First-principles data

| Crystal | Symmetry | Functional | Density of states within about 0.2 eV of the Fermi energy [states/eV per atom] | Average Fermi velocity [10⁵ m/s] |
|---|---|---|---|---|
| Ni2Ta | P6/mmm, no. 191 | PBEsol | 1.286 | 3.311 |